DFT results

Q: What does r²SCAN+D3(BJ)+SOC give for 1T-VTe2 (P-3m1) (+6.75% shear strain between [1-100] and [11-20])?
A: The mean density of states in a window of roughly ±0.2 eV centred on EF is 0.489 states/eV per atom, the largest on-site spin moment is 1.608 Bohr magnetons and the max. abs. orbital moment on a single atom is 0.025 Bohr magnetons.